First-principles data

We ran r2SCAN+rVV10 with HSE06 band edges on Sb<sub>Cd</sub> in wurtzite CdS (P6<sub>3</sub>mc, #186) (remark: a charge may not be stable; an unsure finite-size correction) and found that its charge-state transition level (2+/3+) referenced to the VBM is 0.09 eV and its charge-state transition level (2+/3+) under the CBM is 2.14 eV.
We ran DD-PBE0 on r2SCAN geometries on an interstitial metal atom, Na, in organosilicate low-k dielectric (SiCOH) with [CH3]/[Si] = 2/3 (cell average, taking the minimum-energy configuration from each cell) (remark: not checked against measurements; the glass is a bond-switching model; charge or spin leaves the guest in some cells) and found that its charge-state transition level (0/1+) referenced to the VBM is 8.21 eV.
When Co<sub>i</sub> in t-ZrO<sub>2</sub> is calculated with r2SCAN with HSE06 band edges (remark: a lower state may be missing; less sure for a partly filled d or f shell; the host's gap may be too narrow), the charge-state transition level (0/1+) referenced to the VBM is 4.90 eV, the charge-state transition level (0/1+) under the CBM is 0.80 eV, the charge-state transition level (1-/0) referenced to the VBM is 5.17 eV and the charge-state transition level (1-/0) under the CBM is 0.54 eV.
We ran r2SCAN+rVV10 with HSE06 band edges on Au<sub>Mo</sub> in 2H-MoS<sub>2</sub> (remark: spin-orbit coupling matters here, and is left out; less sure for a partly filled d or f shell; a charge may not be stable; a lower state may be missing) and found that its charge-state transition level (2-/1-) referenced to the VBM is 1.25 eV and its charge-state transition level (2-/1-) under the CBM is 0.23 eV.
When interstitial B in YAG (Y3Al5O12) (Ia-3d) is calculated with DD-RSH-CAM (remark: a lower state may be missing; the host's gap may be too wide; this method missed its lab check), the charge-state transition level (1+/3+) referenced to the VBM is 5.92 eV and the charge-state transition level (1+/3+) under the CBM is 2.17 eV.
We ran r²SCAN on interstitial Ru in zinc-blende GaAs (F-43m) (in its lowest form at each charge) and found that its charge-state transition level (0/1+) referenced to the VBM is 0.38 eV, its pressure dependence of the (+1/0) level above E<sub>V</sub>, d(E<sub>T</sub> − E<sub>V</sub>)/dP is 12 meV/GPa and its rate of change with pressure of E<sub>C</sub> − E<sub>T</sub> for the (+1/0) level is 99 meV/GPa.
When the nitrogen-on-oxygen substitutional defect in amorphous indium-gallium-zinc oxide (In:Ga:Zn molar ratio of 1:3:2) (oxygen site, original nearest neighbors: Ga 1.82 Å, Zn 1.99 Å, Zn 2.00 Å, Zn 2.02 Å) is calculated with r²SCAN (remark: a learned potential made the glass; not checked against measurements, and a related check on crystals missed; one site in one model), the charge-state transition level (1-/1+) referenced to the VBM is 0.62 eV.
When K<sub>Hf</sub> in monoclinic HfO<sub>2</sub> (P2<sub>1</sub>/c, #14) is calculated with r2SCAN with HSE06 band edges + a polaron self-interaction correction (remark: the host's gap may be too narrow; the carriers probably lie mostly on the host's atoms), the charge-state transition level (3-/2-) referenced to the VBM is 1.88 eV and the charge-state transition level (3-/2-) under the CBM is 3.81 eV.
We ran HSE06 on As-for-Se substitution in a freestanding 2H-phase MoSe<sub>2</sub> monolayer (remark: such values missed their lab check) and found that its charge-state transition level (1-/0) referenced to the VBM is 0.54 eV, its charge-state transition level (1-/0) under the CBM is 1.44 eV and its (0/-1) charge transition level relative to the vacuum level is -5.19 eV.
We ran HSE06 on Zr on Al's site in Al7BN8 (Cm) (an ordered alloy, on the 4b site with 4 N neighbours at a mean 1.90 Å) (remark: less sure for a partly filled d or f shell; the host's gap may be too narrow; this method missed its lab check) and found that its charge-state transition level (0/1+) referenced to the VBM is 3.66 eV, its charge-state transition level (0/1+) under the CBM is 1.40 eV, its charge-state transition level (1-/0) referenced to the VBM is 4.11 eV and its charge-state transition level (1-/0) under the CBM is 0.94 eV.
We ran PBEsol on r2SCAN geometries on an additional molybdenum atom in the amorphous Ga<sub>2</sub>O<sub>3</sub> matrix (cell average, taking the minimum-energy configuration from each cell) (remark: not checked against measurements; a learned potential made the glass; an electronic state is unsure) and found that its charge-state transition level (3+/4+) referenced to the VBM is 1.27 eV.
We ran r²SCAN on Cu<sub>Ga</sub> in GaN (net spin moment: 2 μB for charge 0, 1 μB for charge -1) (remark: this method missed its lab check) and found that its charge-state transition level (1-/0) referenced to the VBM is 0.93 eV and its charge-state transition level (1-/0) under the CBM is 1.43 eV.
We ran DD-RSH-CAM on Pb<sub>Zn</sub> in ZnO (remark: spin-orbit coupling matters here, and is left out; the host's gap may be too wide) and found that its charge-state transition level (1+/2+) referenced to the VBM is 2.14 eV, its charge-state transition level (1+/2+) under the CBM is 1.80 eV, its charge-state transition level (0/1+) referenced to the VBM is 2.63 eV and its charge-state transition level (0/1+) under the CBM is 1.31 eV.
When Ga substituting for Te in free-standing monolayer GaTe is calculated with rev-vdW-DF2 (remark: such values missed their lab check), the charge-state transition level (1-/0) referenced to the VBM is 0.78 eV, the charge-state transition level (1-/0) under the CBM is 0.67 eV and the (0/-1) charge transition level relative to the vacuum level is -4.71 eV.
We ran HSE06 on a vacancy of Al next to interstitial H in alpha-Al2O3 (R-3c) (in its lowest form at each charge) (remark: not checked against measurements) and found that its charge-state transition level (2-/1-) referenced to the VBM is 1.76 eV, its pressure dependence of the (-1/-2) level above E<sub>V</sub>, d(E<sub>T</sub> − E<sub>V</sub>)/dP is 4 meV/GPa and its rate of change with pressure of E<sub>C</sub> − E<sub>T</sub> for the (-1/-2) level is 47 meV/GPa.
We ran DD-r2SCAN on the (O<sub>i</sub> + H<sub>i</sub>) complex in Si (energetically preferred configuration in each charge state) and found that its charge-state transition level (1-/1+) referenced to the VBM is 0.67 eV, its pressure dependence of the (+1/-1) level above E<sub>V</sub>, d(E<sub>T</sub> − E<sub>V</sub>)/dP is -16 meV/GPa and its rate of change with pressure of E<sub>C</sub> − E<sub>T</sub> for the (+1/-1) level is -1 meV/GPa.